According to rev-vdW-DF2, Ti3S4Te2 (space group P3m1) has an E_form of -1.23 eV per atom. According to rev-vdW-DF2, ordered Zr0.2Ti0.8Se2 (space group P-3m1) (remark: doubtful: it includes the strain energy of another functional's geometry) has an E_form of -1.18 eV per atom. At the LDA level, V2Ir (space group I4/mmm) shows an E_form of -0.36 eV per atom. At the MACE-MPA-0 (machine-learned potential) level, YVNi2Sn2 (space group R3m) shows an E_form of -0.33 eV per atom.